Ba₂CuInS₄ [P2₁/m] by r2SCAN -> ΔEf -1.52 eV atom⁻¹
Li₃Mg₂Mo₃O₈ [I2₁3] by r²SCAN+U -> shear elastic modulus 82 GPa, E 205 GPa
TiTa₂Co₉ [P6₃/mmc], no spin by r2SCAN -> ΔEf -0.04 eV atom⁻¹
AgSc(TeO3)2 [P-3m1], (0001) surface by r2SCAN -> surface energy γ 0.40 J m⁻²
Fe₂SnGe [P3m1] by r2SCAN (remark: the magnetic order is undecided) -> total magnetic moment per atom 0.83 μ_B/atom
CuNb₂Br₂F₁₂ [P1̄] by rev-vdW-DF2 -> ΔEf -2.52 eV atom⁻¹
Y₃Mg₂NbN₆ [C2/m], (101̄) surface by r2SCAN -> surface energy γ 0.97 J m⁻²
NiBTe3 [C2/m] by r²SCAN+rVV10 -> ΔEf -0.06 eV atom⁻¹